Computed values

Task: estimate the r²SCAN result for Ta2Co3Ga in P63/mmc.
Answer: V/N 13.6 A^3/atom

Q: What does r2SCAN+rVV10 give for PbSnTa2S4 in Cm (no spin)?
A: The V/N is 21.4 A^3/atom.

Task: estimate the r²SCAN result for PrRu4As12 in Im-3.
Answer: V/N 18.3 A^3/atom

Q: What does r2SCAN+rVV10 give for RbGa5 intermetallic in Pmn2_1, orthorhombic?
A: The V/N is 23.8 A^3/atom.

Task: estimate the r²SCAN result for AgScZr2Te6 in P312.
Answer: V/N 30.5 A^3/atom

Task: estimate the r²SCAN result for CsNi12CuZn9Sb2 in P4/mmm, tetragonal.
Answer: V/N 14.3 A^3/atom

Q: What does r²SCAN give for hafnium indium nitride (Hf2In2N) in P-3m1, trigonal?
A: The V/N is 18.2 A^3/atom.

Q: What does optB86b-vdW give for Ga6SbIO14F2 in C2/m, monoclinic?
A: The V/N is 10.7 A^3/atom.